DFT results

Crystal, Symmetry, System, Method, Remark, top zone-centre optical mode [cm-1]
HfInSe, P4/nmm, -, PBEsol, without LO-TO splitting, 228
Cu2Al3, P-3m1, +3.6% shear strain between [11-20] and [0001], EAM (force field), without LO-TO splitting, 408
MgCN2, R-3m, -2% uniaxial strain along [11-20], PBEsol, without LO-TO splitting, 2153
LaOBr, P4/nmm, -, r²SCAN, without LO-TO splitting, 456
ZnGeO₃ (zinc metagermanate), No. 148, same cell size and shape as ZnSnO₃, r²SCAN, without LO-TO splitting, 610
NbRuMo₂, No. 216, -, PET-OMAD-S (machine-learned potential), without LO-TO splitting, 223
Co₄HfNbSi₄, No. 65, uniaxial [100] strain of +1.6%, PBEsol, without LO-TO splitting, 547
K₂Li₄BiSb, No. 25, "-2.25% [001] uniaxial strain, lateral dimensions fixed", HSE06, without LO-TO splitting, 396
LaAlF₆, No. 148, -, PBEsol, without LO-TO splitting, 617
TlGeI₃, No. 148, -, PET-OMat-S (machine-learned potential), without LO-TO splitting, 147
HfMo2O8, P-3m1, -3.6% biaxial strain in the (0001) plane, rVV10, without LO-TO splitting, 1015
CoNiCuSn₂, No. 156, -1% biaxial strain parallel to (112̄0), PBEsol, without LO-TO splitting, 276
SnSiO4, Cmmm, -, PBEsol, without LO-TO splitting, 828
ZnPtH₆, No. 148, -, HSE06, without LO-TO splitting, 2233
Si₃C, No. 44, "-4.5% biaxial strain in (001), no Poisson relaxation", PBEsol, without LO-TO splitting, 795
LuScTa₂O₈, No. 119, -, MACE-MPA-0 (machine-learned potential), without LO-TO splitting, 917